Computed values

| Compound | Symmetry | Case | Method | Calculated energy gap [eV] |
|---|---|---|---|---|
| HfZrIn | P6_3/mmc | - | HSE06 | 0.00 |
| RuB | P-6m2 | +2.4% biaxial strain in the (11-20) plane | HSE06 | 0.00 |
| CdZr2N | R3m | - | vdW-DF2 | 0.00 |
| Ba2ZrGeO6 | Fm-3m | - | evGW0@r2SCAN | 6.00 |
| CdHgZnS3 | Cm | - | WC | 0.57 |
| Hf2Sn | Cmmm | +1% biaxial strain in the (100) plane | HSEsol | 0.00 |
| V3Ti | Cmmm | - | OFR2 | 0.00 |
| ZrTiPd | I4mm | - | HSE06 | 0.00 |
| Rb2YGaBr6 | R-3 | - | vdW-DF3-opt1 | 3.01 |
| Rb2LiAlF6 | P-3m1 | (11-20) plane strained biaxially by -1% | MS2 | 7.62 |
| Cu3AgCl4 | I-42m | +1.6% equibiaxial strain in (001), other strain components zero | LDA | 0.23 |
| Zr2Ti | I4/mmm | - | OFR2 | 0.00 |
| InGa3P3Sb | Pm | +4.5% shear deformation between [010] and [100] | HSE06 | 0.49 |
| Ag2SnS2Te | Cmc2_1 | - | PBEsol | 0.00 |
| Zn2SnGePAs3 | P1 | - | HSE06 | 1.10 |
| BaLaTe2 | P4/mmm | - | HSE06 | 0.00 |